[PET-OMat-S (machine-learned potential)] Zr3VN (Cmcm): lowest zone-center optical phonon frequency (negative if imaginary) = 85.74 cm^-1
[PBEsol] TiSiO4 (Cmmm), on the lattice of SnSiO4: lowest zone-center optical phonon frequency (negative if imaginary) = -137.3 cm^-1
[SevenNet-l3i5 (machine-learned potential)] Ba2TiRuO6 (P4/mmm): lowest zone-center optical phonon frequency (negative if imaginary) = -212.4 cm^-1
[EAM (force field)] hcp Ag, uniaxial [0001] strain of +0.5%: lowest zone-center optical phonon frequency (negative if imaginary) = 62.32 cm^-1
[EAM (force field)] Co6WTa (P-6m2, hexagonal): lowest zone-center optical phonon frequency (negative if imaginary) = 41.45 cm^-1
[PET-OMat-S (machine-learned potential)] SnSi4C5 (I-4, tetragonal): lowest zone-center optical phonon frequency (negative if imaginary) = 222.9 cm^-1
[PET-OMat-S (machine-learned potential)] HgPbSSe (P4/mmm, tetragonal): lowest zone-center optical phonon frequency (negative if imaginary) = -44.58 cm^-1
[PBE] GaN: lowest zone-center optical phonon frequency (negative if imaginary) = 137.5 cm^-1, ⟨ε_∞⟩ = 5.984 [lab value: electronic permittivity = 5.35 (hexagonal, 298 K)]
[LDA] L10 CuNi: lowest zone-center optical phonon frequency (negative if imaginary) = 199.5 cm^-1
[PBEsol] MgZnO2 (R-3m), -0.5% uniaxial strain along [11-20]: lowest zone-center optical phonon frequency (negative if imaginary) = 108.0 cm^-1, ⟨ε_∞⟩ = 4.102, zero-frequency electronic refractive index (directional average) = 2.025
[PET-OMat-S (machine-learned potential)] NiCoMn (P3m1, trigonal): lowest zone-center optical phonon frequency (negative if imaginary) = 117.1 cm^-1
[PET-OMat-S (machine-learned potential)] Pb6SeS2Te3 (P31m), on the lattice of Hg6SeS2Te3: lowest zone-center optical phonon frequency (negative if imaginary) = -34.09 cm^-1
[PET-OMat-S (machine-learned potential)] Sn2CGe (P-4m2): lowest zone-center optical phonon frequency (negative if imaginary) = 75.25 cm^-1
[LDA] GaLi3 (Fm-3m, cubic): lowest zone-center optical phonon frequency (negative if imaginary) = 214.9 cm^-1
[CHGNet 0.3.0 (machine-learned potential)] chalcopyrite GaAgS2: lowest zone-center optical phonon frequency (negative if imaginary) = 34.86 cm^-1
[MACE-MPA-0 (machine-learned potential)] LaSrRbTeO6 (F-43m, cubic): lowest zone-center optical phonon frequency (negative if imaginary) = -122.5 cm^-1
[PET-OMAD-S (machine-learned potential)] Sn3C2Ge (P3m1): lowest zone-center optical phonon frequency (negative if imaginary) = 19.97 cm^-1
[r2SCAN] HgZnSeTe (P3m1), +3% biaxial strain in the (11-20) plane: lowest zone-center optical phonon frequency (negative if imaginary) = 30.36 cm^-1
[PBEsol] In2PAs (R3m, rhombohedral): lowest zone-center optical phonon frequency (negative if imaginary) = 36.28 cm^-1
[MACE-MPA-0 (machine-learned potential)] BiRuSr2O6 (P4/mmm, tetragonal): lowest zone-center optical phonon frequency (negative if imaginary) = -133.9 cm^-1
[PBEsol] CaF2-type Al2Pt, biaxial ε_∥ = +1%, (001) plane: lowest zone-center optical phonon frequency (negative if imaginary) = 233.9 cm^-1
[PBE] SnTlKF6 (P3m1, trigonal): lowest zone-center optical phonon frequency (negative if imaginary) = -42.66 cm^-1, ⟨ε_∞⟩ = 2.459, zero-frequency electronic refractive index (directional average) = 1.568, birefringence Δn (n_e − n_o) = -0.026
[PBEsol] wurtzite MgO (P63mc, hexagonal), in the ZnO lattice: lowest zone-center optical phonon frequency (negative if imaginary) = 170.2 cm^-1
[PBEsol] h-ScN (P63/mmc, hexagonal): lowest zone-center optical phonon frequency (negative if imaginary) = 240.2 cm^-1